DFT results

crystal  space group  system  experiment  theory  remark  formation energy [eV/atom]
triclinic Ga2Cs2TeS3  P1  -  -  PET-OMat-S+D3(BJ) (machine-learned potential)  -  -1.04
W3Se4S2  -  sheet  -  SCAN  -  -0.62
HfN  P63mc  -  HfN (B1, Fm-3m): formation enthalpy = -88.2 kcal/mol, or -1.91 eV/atom (298 K)  DFT (PBE)  doubtful: it includes the strain energy of another functional's geometry  -1.27
GdYGe2  Amm2  -  -  r2SCAN meta-GGA  -  -0.95
triclinic MoV2TiO8  P-1  -  -  r2SCAN+rVV10  doubtful: it includes the strain energy of another functional's geometry  -2.70
monoclinic Nb3TaC2N2  Pm  -  -  SevenNet-0 (machine-learned potential)  -  -0.57
CaFe2PAs  I4mm  -  -  DFT (PBE)  doubtful: it includes the strain energy of another functional's geometry  -0.60
tetragonal Ru2TiTa  P4/mmm  -  -  PET-OMat-S (machine-learned potential)  -  -0.53
trigonal Zn2CdMgO4  P3m1  -  -  DFT (PBEsol)  -  -1.62
rhombohedral MgSbSe3  R-3  -  -  PBE+D3  doubtful: it includes the strain energy of another functional's geometry  -0.51
trigonal Ir2AgMn9N3  P-3m1  -  -  DFT (PBE)  -  -0.17
monoclinic Al2Ga3InAs2N4  Cm  -  -  WC  -  -0.50
monoclinic MoWMg2O8  C2  -  -  r2SCAN meta-GGA  doubtful: it includes the strain energy of another functional's geometry  -2.54
PdPtTe2  C2/m  -  -  DFT (PBE)  -  -0.31
Hg4Te3Se  P-43m  -  -  PET-OMat-S+D3(BJ) (machine-learned potential)  -  -0.10
rhombohedral HfNa8O6  R-3  -  -  DFT (PBEsol)  -  -1.77